Simulation summary

## amorphous In-Zn oxide (In:Zn = 1:3), O atom (bonded to 2 In and 2 Zn; 3.87 Å from the defect) at an O vacancy (charge 0; the missing O was bonded to 1 In and 3 Zn; nearest metals Zn at 1.8 Å, Zn at 1.9 Å, In at 2.2 Å, Zn at 2.8 Å and Zn at 3.4 Å)
HSE06 on r2SCAN geometries results
remark: such values missed their lab check; a learned potential made the glass
C_Q (e²qQ/h) of ¹⁷O: 1.53 MHz

## amorphous 1:2:1 indium-gallium-zinc oxide, O atom (bonded to 1 In and 2 Ga; 2.72 Å from the defect) at an O vacancy holding one H (charge +1; as H on metal; the missing O was bonded to 2 In, 1 Ga and 1 Zn; nearest metals Zn at 2.0 Å, In at 2.2 Å, In at 2.3 Å, Ga at 2.5 Å and In at 3.3 Å)
LAK on r2SCAN geometries results
remark: such values missed their lab check; a learned potential made the glass
C_Q (e²qQ/h) of ¹⁷O: 5.30 MHz

## amorphous 1:4:1 indium-gallium-zinc oxide, O atom (bonded to 1 In, 2 Ga and 1 Zn; 2.60 Å from the defect) at an O vacancy (charge 0; the missing O was bonded to 3 Ga and 1 Zn; nearest metals Ga at 1.4 Å, Ga at 1.8 Å, Ga at 2.4 Å, Zn at 2.5 Å and Ga at 3.7 Å)
LAK on r2SCAN geometries results
remark: such values missed their lab check; a learned potential made the glass
C_Q (e²qQ/h) of ¹⁷O: 2.40 MHz

## glassy In2O3, O atom (bonded to 3 In; 3.53 Å from the defect) at interstitial H (charge -1; as H on metal; nearest metals In at 1.9 Å, In at 2.0 Å, In at 2.8 Å, In at 3.0 Å and In at 3.3 Å)
LAK on r2SCAN geometries results
remark: such values missed their lab check; a learned potential made the glass; usually not the lowest form at this charge
C_Q (e²qQ/h) of ¹⁷O: 4.64 MHz

## a-Ga-Zn-O (cation ratio Ga:Zn = 2:1), O atom (bonded to 1 Ga and 2 Zn; 1.96 Å from the defect) at an O vacancy (charge +2; the missing O was bonded to 2 Ga and 1 Zn; nearest metals Ga at 1.9 Å, Ga at 2.0 Å, Zn at 2.0 Å, Zn at 3.2 Å and Ga at 3.3 Å)
LAK on r2SCAN geometries results
remark: such values missed their lab check; a learned potential made the glass; includes a lasting rearrangement of the glass
C_Q (e²qQ/h) of ¹⁷O: 5.05 MHz

## amorphous InGaZnO4 of low density (4.75 g/cm³), O atom (bonded to 3 In and 1 Zn; 2.61 Å from the defect) at an O vacancy (charge +2; the missing O was bonded to 2 In and 1 Ga; nearest metals Ga at 2.1 Å, In at 2.3 Å, In at 3.2 Å, In at 3.2 Å and Zn at 4.0 Å)
DFT (r2SCAN) results
remark: such values missed their lab check; a learned potential made the glass; includes a lasting rearrangement of the glass
C_Q (e²qQ/h) of ¹⁷O: -3.16 MHz
quadrupolar asymmetry: 0.53

## a-Ga-Zn-O (cation ratio Ga:Zn = 5:1), O atom (bonded to 3 Ga at 1.82 to 1.93 Å) (the lower in coupling of 2 such), quenched structure 3, no defects
DFT (r2SCAN) results
remark: such values missed their lab check; a learned potential made the glass; the sign means little, as η is near 1
C_Q (e²qQ/h) of ¹⁷O: 4.47 MHz
quadrupolar asymmetry: 0.96

## a-In-Ga-O (cation ratio In:Ga = 1:2), O atom (bonded to 1 In and 2 Ga; to 2 In and 1 Ga without the defect; 3.66 Å from the defect) at an O vacancy (charge 0; the missing O was bonded to 2 In and 1 Ga; nearest metals Ga at 1.6 Å, In at 1.7 Å, In at 2.7 Å, In at 2.9 Å and Ga at 3.4 Å)
LAK on r2SCAN geometries results
remark: such values missed their lab check; a learned potential made the glass; the sign means little, as η is near 1
C_Q (e²qQ/h) of ¹⁷O: -4.69 MHz